First-principles data

AgCoF₃ in #65 was studied in r²SCAN+U, where its formation enthalpy equals -1.80 eV atom⁻¹.
Within r²SCAN+D4, C₂PN₃Cl₄ in #63 is found to have a calculated minimum direct band gap of 3.99 eV.
Within rev-vdW-DF2, PbLuAuSe₃ in #63 is found to have a mean atomic volume of 26.7 Å3/atom.
CoFeS₂ in #160 was studied in r²SCAN, where its net magnetization equals 0.00 μ_B/atom.
Ca₂Bi₂TeCl₅ in #160 was studied in r²SCAN+rVV10, where its formation enthalpy equals -1.87 eV atom⁻¹.
NaCo₂O₄ in #2 was studied in r²SCAN+U, where its net magnetization equals 0.00 μ_B/atom.
Co₃Ti₃SbTe₃ in #160 was studied in r²SCAN+rVV10, where its mass density equals 7.03 g/cm3, its energy above the lowest-energy combination of other phases equals 4 meV atom⁻¹ and its cohesion energy equals 4.63 eV atom⁻¹.
Within r²SCAN+U, CrWO₄ in #65 is found to have a shear elastic modulus of 124 GPa and a Young's modulus of elasticity of 318 GPa.
Within r²SCAN+U, Mg₂MnO₄ in #65 is found to have a mean atomic volume of 10.3 Å3/atom.
Within r²SCAN+rVV10, Th₃ZrSb₅ in #193 is found to have a net magnetization of 0.00 μ_B/atom.
Within r²SCAN, Sc₂ReIr in #225 is found to have a formation enthalpy of -0.41 eV atom⁻¹.
ScCuSn in #186 was studied in optB86b-vdW, where its mean atomic volume equals 18.9 Å3/atom.